{"formula": "Al2 Ga1 In1 O6", "sg": "R3, rhombohedral", "case": "neutral Ga_i center, vs. pure elements, 40 atoms/cell", "xc": "PET-OMat-S (machine-learned potential)", "formation enthalpy [eV]": 6.50}
{"formula": "Mo4 S7 Se1", "sg": "Cm, monoclinic", "case": "neutral Se_S center (site 2 of 7), vs. pure elements, 24 atoms/cell", "xc": "MACE-MPA-0+D3(BJ) (machine-learned potential)", "formation enthalpy [eV]": 0.47}